Computed values

## NiCaO3 [I4/mcm, #140], (100) facet, 7.6 Å thick
DFT-PBEsol results
calculated bandgap: 0.00 eV

## alpha-ThCl4, (100) facet, 12.9 Å thick
HISS results
calculated bandgap: 6.23 eV

## In2La6Sb [P-62m, #189], (10-10) facet, 15.1 Å thick
DFT-r2SCAN results
calculated bandgap: 0.00 eV

## Zn4Zr5Mg [P4/mmm, #123], (101) facet, 9.7 Å thick
DFT-HSE06 results
calculated bandgap: 0.00 eV